Calculations on TiV2CN2 (#187) (lattice parameters set to TiW2CN2 values) with HSE06 yield a largest spin moment on one atom of 0.679 μB.